hexagonal Mn2Ba3O3S4 in P6_3, at the lattice parameters of Ba3V2O3S4; HSEsol; highest spin moment of any atom 4.055 Bohr magnetons
Cs4IrS4 in C2/m; DFT-r2SCAN (remark: not the ground state); highest spin moment of any atom 1.379 Bohr magnetons
VO2(R), -0.75% [110] uniaxial strain; DFT-HSE06; highest spin moment of any atom 1.023 Bohr magnetons
monoclinic MnS6F2 in C2/m, FM ordering; DD-r2SCANH; highest spin moment of any atom 4.621 Bohr magnetons